DFT results

We ran r²SCAN+D3(BJ)-ATM+SOC on the (001) surface of orthorhombic Zr₂Pd₂Au [Cmcm] (9.7 Å thin film) and found that its DOS near E_F (about ±0.2 eV) is 0.687 states/eV per atom.
We ran PBEsol on the (110) surface of Fe5Co3Pt2 [P4/mmm] (7.7 Å film) and found that its DOS near E_F (about ±0.2 eV) is 0.874 states/eV per atom and its largest atomic spin magnetic moment is 3.152 μ_B.
We ran HSE06 on the (100) surface of orthorhombic Ba₂AuSe [Cmcm] (11.3 Å thin film) (remark: doubtful) and found that its DOS near E_F (about ±0.2 eV) is 0.449 states/eV per atom.
We ran r2SCAN on tetragonal Co₂Pt₂Ni₃ [I4/mmm] and found that its DOS near E_F (about ±0.2 eV) is 1.028 states/eV per atom, its spin polarization near the Fermi level is -65.16 % and its largest atomic spin magnetic moment is 2.055 μ_B.
We ran r²SCAN+SOC on the (010) surface of orthorhombic MgZr₃Pt₂PdAl₂ [Amm2] (12.4 Å thin film) and found that its DOS near E_F (about ±0.2 eV) is 0.662 states/eV per atom.
We ran HSE06 on tetragonal ScAg₂Zn [P4mm] and found that its DOS near E_F (about ±0.2 eV) is 0.474 states/eV per atom and its average electron speed at the Fermi level is 5.194 10⁵ m/s.
We ran HSEsol on rhombohedral Au₂In₂SnBi [R3m] and found that its DOS near E_F (about ±0.2 eV) is 0.285 states/eV per atom.
We ran r²SCAN+D4 on the (112̄0) surface of rhombohedral Ag₂Cu₂In [R3̄m] (10.1 Å thin film) and found that its DOS near E_F (about ±0.2 eV) is 0.365 states/eV per atom.